Calculated properties

zirconium gallium carbide (Zr<sub>4</sub>GaC<sub>2</sub>) (Cmcm, #63), point defect N<sub>i</sub>; r²SCAN; N binding energy (one added atom) 1.76 eV; V(host + one N atom) − V(host) 9.2 Å3; M<sub>tot</sub>(host cell + one N atom) − M<sub>tot</sub>(host cell) 0.00 μ_B